{"compound": "am-InGaZnO4", "system": "In atom (bonded to 5 O; to 6 O without the defect; 3.93 Å from the defect) at an O vacancy holding one H (charge -1; as H on metal; the missing O was bonded to 2 Ga and 1 Zn; nearest metals Zn at 1.6 Å, Ga at 1.8 Å, Ga at 1.9 Å, Zn at 3.2 Å and In at 3.3 Å)", "method": "r2SCAN meta-GGA", "remark": "not checked against measurements; a learned potential made the glass; it may ionize in a larger cell; metals trap two of the electrons, and in HSE06 such forms are almost never as stable as charge +1; without the cell's charged background, about 0.2 eV higher per unit of positive charge; with the core hole its sign may differ", "initial-state In 1s binding-energy shift (relative to its element's mean in the defect-free film) [eV]": 0.33, "initial-state In 1s binding-energy shift (relative to the same atom without the defect) [eV]": 0.04}